- Fr$_2$GeCl$_4$ (space group I4/mmm): PBEsol elastic stiffness coefficient c$_{13}$ 10.03 GPa, elastic stiffness coefficient c$_{33}$ 37.22 GPa, elastic stiffness coefficient c$_{44}$ 4.19 GPa, Poisson's ratio from the Hill-averaged bulk and shear moduli 0.317, longitudinal wave velocity of the polycrystalline aggregate 2.628 km/s, S-wave velocity of the polycrystalline material 1.360 km/s
- IrPdCuAl (space group F$\bar{4}$3m), +1% strain applied along the [110] axis: HSE06 min. optical phonon freq. at Γ (imag. as negative) 155.3 cm-1
- YTlSe$_2$ (space group P6$_3$/mmc), under biaxial strain of +1% in the (0001) plane: r2SCAN lattice parameter a 4.201 Å, c-axis length 15.45 Å, calculated density 6.346 g/cm³, avg. NN distance r$_{NN}$ 3.001 Å, distance from yttrium to the closest atom in its first coordination shell 2.889 Å, largest Y–ligand distance in the first coordination shell 2.889 Å; vs measured: unstrained YTlSe2 (monoclinic): density 6.34 g/cm³ (X-ray)
- Ba$_2$MgP$_2$ (space group Cmc2$_1$): r2SCAN V/N 30.6 Å3/atom